At the r2SCAN level, Pt₂SnSb₃ (No. 4) shows a rigidity modulus of 36 GPa and a Young's modulus E of 98 GPa.